[HSE06-D3(BJ)//r²SCAN+rVV10] H-terminated Si(111) with one H per top-layer Si atom, etch step (*Si)3SiH + Br2(g) → (*Si)2SiHBr + *SiBr (Br2 breaking the Si-Si back bond), 1.15 nm² surface cell (remark: not checked against measurements): binding energy of the reactant on the surface before reaction (negative if bound) = -0.35 eV
[HSE06 + Boltzmann transport with a constant mean free path] Zr2Au2In in P4/mbm, r2SCAN structure (remark: not checked against measurements): three-axis average of the transverse orbital MR at a field-mean free path product of 100 T nm = 1.6 %, three-axis average of the transverse orbital MR at a field-mean free path product of 1000 T nm = 41 %, relative resistivity change from orbital motion in a longitudinal magnetic field, averaged over three axes at Bℓ = 100 T nm = 0.85 %, relative resistivity change from orbital motion in a longitudinal magnetic field, averaged over three axes at Bℓ = 1000 T nm = 15 %
[ωB97X-D3(BJ)] gaseous RuH⁺, quintet, cation of: ruthenium monohydride (remark: a ground state's spin is unsure): Ru-H internuclear distance = 1.643 Å
[harmonic transition-state theory on RPBE//rev-vdW-DF2] breakup of surface-bound SiH3OC(CH3)(CHC(CH3)(O)) into surface-bound acac and SiH3 fragments on the PtSi(011) slab terminated by silicon (bulk cell edges b < a < c), acac: acetylacetonate (remark: a lower, chelated state may have been missed; the saddle is mainly another motion than the bond's breaking): log10 k_fwd (s⁻¹) at 200 °C = 3.3, log10 k_fwd (s⁻¹) at 300 °C = 5.0, log10 k_fwd (s⁻¹) at 400 °C = 6.2
[rev-vdW-DF2//r²SCAN+rVV10] GaN(0001), with three F for every four top Ga atoms, reaction Ga(CH3)* + F* + CH4(g) → Ga(CH3)2* + HF(g) at a top Ga atom (originally bonded to 3 N and 3 F), 1.40 nm² surface cell (remark: not checked against measurements; a state may be metastable; the polar slab has an unscreened field): reaction energy ΔE for taking up the ligand = 3.38 eV
[B2GP-PLYP-D3(BJ)//ωB97X-D3(BJ)] gas-phase ion-pair formation e⁻ + SrMe → Sr⁺ + CH3⁻ + e⁻ (remark: not checked against measurements): thermodynamic threshold energy at 0 K = 7.06 eV
[r2SCAN meta-GGA] an O vacancy in a stack of monoclinic HfO2(010) between Mo(110) electrodes with 5.6 more O per nm², 4.7 Å from the electrode's outer plane at interface 2, in the monoclinic HfO2, at a site bonded to 3 Hf, 9.4×10¹³ per cm² (remark: one site in one model; not checked against measurements): defect formation energy for electrons exchanged with the electrode Fermi level, with respect to O2 molecules = 6.66 eV, scavenging energy for moving this site's O to an interstitial site inside the electrode (negative = favourable) = 5.80 eV, ΔE_seg of O from this site to the nearer interface (negative = favourable) = 2.67 eV
[B2GP-PLYP-D3(BJ)//ωB97X-D3(BJ)] ZrCl3I → ZrCl3 + I (gas phase) (remark: not checked against measurements): bond cleavage energy at 0 K = 3.56 eV
[transition-state theory on rev-vdW-DF2//r²SCAN+rVV10] bare TiN(100), (2,4-dimethylpentadienyl)(ethylcyclopentadienyl)ruthenium adsorbed on a full inhibitor layer of aniline (bound by aniline → C6H6N* + ½ H2; 4.5 per nm²), less one molecule per cell,, 1.78 nm² cell, gas at 10 Pa (remark: not checked against measurements; its electronic state is in doubt; with estimated vibrations): log10 of the equilibrium site occupancy (fraction of sites) by the intact molecule at 250 °C, neglecting reactions = -9.5
[transition-state theory on r²SCAN+rVV10] isolated Ru adatom on W(110) with 25% Ga in the top layer (remark: not checked against measurements; the added element's arrangement is assumed; the prefactor is assumed, and may be tenfold off): site-exchange rate per path with a top-layer atom, 25 °C = 0.00016 s⁻¹, site-exchange rate per path with a top-layer atom, 100 °C = 0.26 s⁻¹, site-exchange rate per path with a top-layer atom, 250 °C = 1200 s⁻¹, site-exchange rate per path with a top-layer atom, 400 °C = 130000 s⁻¹
[harmonic transition-state theory on rev-vdW-DF2] formation of cyclo[C(CHC)CCCHCHCH]* and H* from cyclo[C(CHC)CHCCHCHCH]* on the Ru(0001) facet (remark: this method missed its lab check on barriers): log10 k_fwd (s⁻¹) at 200 °C = 5.1, log10 k_fwd (s⁻¹) at 300 °C = 6.6, log10 k_fwd (s⁻¹) at 400 °C = 7.7, log10(k_rev/s⁻¹) at 300 °C, per site at unit coverages = 7.1
[B3LYP-D4/C-PCM] third transition state in the aqueous cleavage of the Si-N bond of Si(NH2)2F-NHSiH3 (a cluster model of silicon nitride) by HF with H3PO4, 3 further explicit waters, etchant at 1 mol/L, its parts already together, associative path; at this point: Si-O forms: distance between the central Si and the leaving N = 1.718 Å, magnitude of the imaginary frequency ν‡ = 77 cm^-1, incipient Si–O bond length = 2.662 Å, forming bond–leaving group bond angle = 177 deg